Computed values

crystal & symmetry & theory & Nb-site bond length averaged over the 10 nearest neighbours [Å] \\
\hline
NbSi$_8$W$_3$ & P2/m & r2SCAN & 2.635 \\